At the r²SCAN level, lithium incorporated on the silver sublattice in alpha-silver gallium oxide (R$\bar{3}$m, rhombohedral) (substituted fraction x = 1/7) shows a cell length a of 2.985 Å, a unit-cell parameter c of 18.40 Å, an average distance from the dopant site to its 2 nearest neighbors of 1.961 Å and a ΔV/V (per-atom volumes) of -1.169 %.